GAM gives Mg2GeSiN4 [I-4] a bulk elastic modulus of 155 GPa.
PBEsol gives In3Al4SbAs6 [Cm] a bulk elastic modulus of 62 GPa.